Formula & Space group & Method & Result \\
\hline
Al₃B₄V & R3̄m & r2SCAN & magnetic moment per atom 0.00 μB/atom \\
KPb₃SbTe₅ & C2/m & r²SCAN+rVV10 & density ρ 6.81 g/cm^3; formation energy with respect to competing phases 11 meV/atom; atomization energy per atom 3.08 eV atom⁻¹ \\
FeInN₂ & Pna2₁ & r2SCAN & electron DOS mass 0.69 m_0; minimum directional electron effective mass 0.63 m_0; electron effective mass in the heaviest direction 0.77 m_0; energy of the next band above the CBM at the same k-point, relative to the CBM 0.73 eV; DOS effective mass md* for holes 1.10 m_0; lowest hole effective mass in any crystal direction 0.78 m_0 \\
Br₂Se₂Sn₃ & C2/m & r²SCAN+rVV10 & static dielectric constant ε0 146.0 \\
AlCaLi₂ & Fm3̄m & PBEsol & logarithmic average phonon frequency ω_log 17.7 meV; London magnetic penetration depth of the defect-free crystal 61 nm; ξ0 (clean limit) 206 nm; superconducting gap variation over the Fermi surface 29 %; electron–phonon coupling constant times mean square phonon energy 344 meV² \\
Mg3NbN & P-3m1 & PBEsol & density ρ 3.55 g/cm^3; total DOS at the Fermi energy 0.41 per eV per atom \\
BiLiSr₂ & Fm3̄m & HSE06 & magnetic moment per atom 0.00 μB/atom \\
Ag₄AlO₂Pt & P3̄m1 & r2SCAN & heat of formation -1.09 eV atom⁻¹ \\